BNbSe (space group R3̄m, #166) by PBEsol+DMFT → maximum PM-phase persistent d-shell moment 0.030 μ_B, largest instantaneous d-shell magnetic moment 1.681 μ_B, quasiparticle mass renormalization 1.057
C₂NbV (space group P6̄m2, #187), at 5 GPa by HSE06 → theoretical VBM–CBM gap 0.00 eV